DFT results

HSE06 on r2SCAN geometries gives a Ga atom (neighbours O at 1.83, 1.86, 1.87 and 1.88 Å; nearest metal Zn at 3.02 Å; 4.62 Å from the defect) at an O vacancy (charge +1; the missing O was bonded to 2 Ga and 1 Zn; nearest metals Ga at 1.9 Å, Zn at 2.5 Å, Zn at 2.9 Å, Ga at 3.2 Å and Ga at 3.5 Å) in amorphous gallium-zinc oxide (2:1 Ga:Zn) (remark: a learned potential made the glass; this form is never the stable one in HSE06) a l = 0 component of the spin population in the atom's PAW augmentation sphere of 0.012 electrons, a p-projected spin density integrated over the atomic PAW sphere of 0.011 electrons and a net spin of d character in the atom's projector augmented-wave sphere of 0.001 electrons.